With harmonic transition-state theory on rev-vdW-DF2, we obtain for the elementary step MoO2(CH3)Br* + * → MoO2Br* + CH3* on Mo(111) (remark: this method missed its lab check on barriers) a log10(kf/s⁻¹) at 200 °C of 12.5, a log10(kf/s⁻¹) at 300 °C of 12.6, a log10(kf/s⁻¹) at 400 °C of 12.6 and a log₁₀(k_−1/s⁻¹), reverse step, per site with θ = 1 for each reacting adsorbate, T = 300 °C of 9.6.
Calculations on the reaction RuF* + H* → Ru* + HF* on Ru(0001) with harmonic transition-state theory on RPBE//rev-vdW-DF2 (remark: the saddle is only one stage's, and another may be higher; DFT didn't follow the whole path) yield a log10 of the forward rate constant in site⁻¹ s⁻¹ at 200 °C and unit coverages of -3.1, a log10 of the forward rate constant in site⁻¹ s⁻¹ at 300 °C and unit coverages of -0.2, a log10 of the forward rate constant in site⁻¹ s⁻¹ at 400 °C and unit coverages of 1.9 and a log₁₀(k_−1/s⁻¹), reverse step, per site with θ = 1 for each reacting adsorbate, T = 300 °C of 12.2.
Calculations on the reaction CH2C(CH)O* + O* → CH2C(C)O* + OH* on Rh(111) with harmonic transition-state theory on r2SCAN+rVV10//rev-vdW-DF2 (remark: the same calculation in rev-vdW-DF2 missed its lab check on barriers; the slab's lower magnetic state isn't used) yield a log10 of the forward rate constant in site⁻¹ s⁻¹ at 200 °C and unit coverages of -0.4, a log10 of the forward rate constant in site⁻¹ s⁻¹ at 300 °C and unit coverages of 2.0, a log10 of the forward rate constant in site⁻¹ s⁻¹ at 400 °C and unit coverages of 3.7 and a log₁₀(k_−1/s⁻¹), reverse step, per site with θ = 1 for each reacting adsorbate, T = 300 °C of 2.8.
With harmonic transition-state theory on RPBE//rev-vdW-DF2, we obtain for SiH4(a) + F(a) → SiH3(a) + HF(a) on tetragonal MoSi2(112) (Si-terminated) a log10 of the forward rate constant in site⁻¹ s⁻¹ at 200 °C and unit coverages of -9.5, a log10 of the forward rate constant in site⁻¹ s⁻¹ at 300 °C and unit coverages of -5.9, a log10 of the forward rate constant in site⁻¹ s⁻¹ at 400 °C and unit coverages of -3.3 and a log₁₀(k_−1/s⁻¹), reverse step, per site with θ = 1 for each reacting adsorbate, T = 300 °C of 1.5.
Calculations on the dissociation of Ta(NH3)F5* into Ta(NH2)F5* and H* on N-terminated ε-TaN(10-11) with harmonic transition-state theory on optB88-vdW//rev-vdW-DF2 (remark: the same calculation in rev-vdW-DF2 missed its lab check on barriers; the barrier may be far too high, as the path may not begin at the reactant's lowest pose) yield a log10(kf/s⁻¹) at 200 °C of -2.7, a log10(kf/s⁻¹) at 300 °C of 0.0 and a log10(kf/s⁻¹) at 400 °C of 2.0.
Calculations on the elementary step CCHCH2CCCHCHC* + * → CCH2CHC* + CCHCHC* on Ir(111) with harmonic transition-state theory on optB88-vdW//rev-vdW-DF2 (remark: the same calculation in rev-vdW-DF2 missed its lab check on barriers) yield a log10(kf/s⁻¹) at 200 °C of -3.0, a log10(kf/s⁻¹) at 300 °C of -0.1, a log10(kf/s⁻¹) at 400 °C of 1.9 and a log₁₀(k_−1/s⁻¹), reverse step, per site with θ = 1 for each reacting adsorbate, T = 300 °C of 0.8.